First-principles data

B19 TiPd (space group Pmma), +2.4% biaxial strain in the (100) plane, other dimensions held by PBEsol -> lowest zone-centre optic mode frequency (negative when imaginary) 71.97 1/cm
HfSn3S3Se5 (space group P3m1), +1.5% uniaxial strain along [11-20] by SevenNet-0+D3(BJ) (machine-learned potential) -> lowest zone-centre optic mode frequency (negative when imaginary) 12.37 1/cm